First-principles data

When a (10-10) film of Rb2NaRhBr6 (about 13 Å thick (on the ordered crystal's own axes), with Cs for the outermost Rb) is calculated with LDA, the theoretical smallest valence-to-conduction band gap at the same k-point is 1.520 eV.
We ran rVV10 on an isolated sheet of ordered In0.5Ga0.5Te in No. 164 (layer count 2) and found that its theoretical smallest valence-to-conduction band gap at the same k-point is 0.742 eV.
We ran HSE06 on the (001) surface of Ba2MgO3 in C2/c (18.7 Å film) and found that its theoretical smallest valence-to-conduction band gap at the same k-point is 3.877 eV.
When the (110) surface of In2GeS in I-42d (4.2 Å film) is calculated with HSE06, the theoretical smallest valence-to-conduction band gap at the same k-point is 2.179 eV.
When an isolated sheet of SbSeCl in No. 166 (layer count 3) is calculated with HSE12+SOC, the theoretical smallest valence-to-conduction band gap at the same k-point is 1.616 eV and the reciprocal of the direction-averaged inverse hole effective mass is 2.946 m_e.
We ran HSE06+D3(BJ) on an isolated sheet of ordered Hf0.25Zr0.75S2 in No. 10 (1-layer slab) and found that its theoretical smallest valence-to-conduction band gap at the same k-point is 2.039 eV and its reciprocal of the direction-averaged inverse hole effective mass is 0.268 m_e.
We ran HSE06 on barium lanthanum tin oxide (BaLa2SnO6) in No. 14 and found that its theoretical smallest valence-to-conduction band gap at the same k-point is 5.383 eV.
We ran r2SCAN+rVV10 on the (010) surface of Ga2NP in Cm (8.8 Å film) and found that its theoretical smallest valence-to-conduction band gap at the same k-point is 0.877 eV.
When a (10-10)-oriented surface of cadmium zinc sulfide (CdZn2S3) in No. 157 (film 17.5 angstroms in thickness) is calculated with HSE06, the theoretical smallest valence-to-conduction band gap at the same k-point is 3.016 eV.
When the (111) surface of Rb2PdI6 in Fm-3m (12.8 Å film) is calculated with HSE06, the theoretical smallest valence-to-conduction band gap at the same k-point is 0.895 eV.
When a (001)-oriented surface of Ca2PN3 in No. 64 (film 5.6 angstroms in thickness) is calculated with LDA, the theoretical smallest valence-to-conduction band gap at the same k-point is 2.167 eV.
When a (001)-oriented surface of BaSO4 in No. 62 (film 10.7 angstroms in thickness) is calculated with r2SCAN, the theoretical smallest valence-to-conduction band gap at the same k-point is 6.109 eV.